Simulation summary

| Compound | Case | Functional | Remark | Result |
|---|---|---|---|---|
| elementary step NH₂* + O* → NH* + OH* on Mo(110) | - | r²SCAN+rVV10//rev-vdW-DF2 | not checked against measurements | reaction energy relative to isolated adsorbed species, without coadsorbate interactions 0.14 eV |
| the reaction CHCHC* → CCHC* + H* on Ru(0001) | - | rev-vdW-DF2 | not checked against measurements | reaction energy relative to isolated adsorbed species, without coadsorbate interactions 0.09 eV |
| methylated amorphous SiO₂ with 2.8 Si-CH₃/nm² and 1.4 OH/nm² (model of SiOCH) | reaction O-H* + Ru(C6H6)(chd) → O-Ru(C6H6)(chd·H)* (Ru(C6H6)(chd) = (benzene)(1,3-cyclohexadiene)ruthenium) at a full inhibitor layer of bis(dimethylamino)dimethylsilane (bound by SiMe2(NMe2)2 + H* → SiC4H12N* + C2H7N; 0.7 per nm²), 1.45 nm² periodic slab model | r²SCAN+rVV10 | not checked against measurements; one patch of a glass that a learned potential made; the slab may have a lower form | reaction energy from the separated reactants to the adsorbed products -0.18 eV |
| bond scission of adsorbed CCHCO that gives CCHC* and O* on iridium (211) | - | RPBE//rev-vdW-DF2 | not checked against measurements | reaction energy relative to isolated adsorbed species, without coadsorbate interactions 0.10 eV |